Simulation summary

When HfZr3S3Se5 (Cm) is calculated with DFT-LDA, the computed energy gap is 0.4 eV.
We ran GW (G0W0@r2SCAN) on ordered Ag2GeS2Te0.5Se0.5 (Cm, monoclinic) ((001) plane strained biaxially by +1%) and found that its computed Eg (direct) is 1.296 eV.
When MgCd2Zn3S6 (P3m1) (+1% biaxial strain in the (11-20) plane) is calculated with PET-OMAD-S+D3(BJ) (machine-learned potential), the ΔE vs. the undeformed cell is 1.481 meV atom⁻¹ and the mean in-plane stress (negative in compression) is 1.141 GPa.
We ran r²SCAN on RuNi3 (Pm-3m) and found that its atomic volume is 11 Å3/atom.
We ran PET-MAD-S 1.6 (machine-learned potential) on In3Al2N2P3 (R3m, rhombohedral) and found that its atomic volume is 19 Å3/atom.
We ran MACE-MPA-0 (machine-learned potential) on PbSnSb2O8 (C2/m) and found that its atomic volume is 15 Å3/atom.
When ZrAlNi6 (P4/mmm, tetragonal) is calculated with PBEsol+DMFT, the largest persistent d-electron local moment in the paramagnet is 0.091 μB, the largest unscreened (instantaneous) d-shell local moment is 1.001 μB and the quasi-particle mass in units of the bare band mass is 1.481.
We ran GGA-PBEsol on ordered ScSb0.5As0.5 (R-3m, rhombohedral) and found that its atomic volume is 22 Å3/atom.